First-principles data

Task: estimate the r2SCAN meta-GGA result for Sn_Ga–Va_O in monoclinic Ga2O3 (on the Ga site with 6 O neighbours at a mean 2.00 Å and the O site with 4 Ga neighbours at a mean 2.01 Å, net spin 1 μB at charge +2 and 0 μB at charge +1, in a metastable form at charge +2 and +1) (remark: one charge is never the lowest (negative U); the pair isn't bound at some charges; such values missed their lab check).
Answer: structural relaxation energy of the q = +2 state from the atomic positions of the q = +1 state 1.19 eV, Huang–Rhys factor for lattice relaxation after the charge-state change +1 → +2, evaluated in charge state +2 47, effective harmonic phonon energy of the q = +2 potential energy curve in the +2/+1 configuration coordinate diagram 21 meV, structural relaxation energy of the q = +1 state from the atomic positions of the q = +2 state 1.02 eV, Huang–Rhys factor for lattice relaxation after the charge-state change +2 → +1, evaluated in charge state +1 39 and effective harmonic phonon energy of the q = +1 potential energy curve in the +2/+1 configuration coordinate diagram 21 meV

Q: What does HSE06 hybrid DFT give for Va_Hf–H_i in monoclinic HfO2 (net spin 1 μB at charge 0 and 0 μB at charge -1) (remark: such values missed their lab check)?
A: The structural relaxation energy of the q = 0 state from the atomic positions of the q = -1 state is 1.44 eV, the Huang–Rhys factor for lattice relaxation after the charge-state change -1 → 0, evaluated in charge state 0 is 42, the effective harmonic phonon energy of the q = 0 potential energy curve in the 0/-1 configuration coordinate diagram is 30 meV, the structural relaxation energy of the q = -1 state from the atomic positions of the q = 0 state is 1.58 eV, the Huang–Rhys factor for lattice relaxation after the charge-state change 0 → -1, evaluated in charge state -1 is 46 and the effective harmonic phonon energy of the q = -1 potential energy curve in the 0/-1 configuration coordinate diagram is 31 meV.